formula & system & method & remark & O 1s binding energy shift in the initial-state approximation, relative to the O mean in the pristine film [eV] & initial-state O 1s core-level shift (CLS) from the same atom's binding energy in the pristine structure [eV] \\
\hline
non-crystalline In-Ga oxide of metal composition In:Ga = 1:2 & O atom (bonded to 2 In and 1 Ga; 3.03 Å from the defect) at an O vacancy (charge 0; the missing O was bonded to 1 In and 2 Ga; nearest metals Ga at 1.6 Å, In at 1.7 Å, Ga at 1.9 Å, Ga at 3.0 Å and Ga at 3.4 Å) & r²SCAN & not checked against measurements; a learned potential made the glass; with the core hole its sign may differ & 0.02 & -0.24 \\
non-crystalline In-Zn oxide of metal composition In:Zn = 5:1 & O atom (bonded to 4 In; 3.68 Å from the defect) at interstitial H (charge -1; as a hydroxyl; nearest metals In at 2.4 Å, Zn at 2.5 Å, In at 2.7 Å, In at 2.9 Å and In at 2.9 Å) & r²SCAN & not checked against measurements; a learned potential made the glass; it may ionize in a larger cell; metals trap two of the electrons, and in HSE06 such forms are almost never as stable as charge +1; without the cell's charged background, about 0.2 eV higher per unit of positive charge; with the core hole its sign may differ & 0.33 & -0.20 \\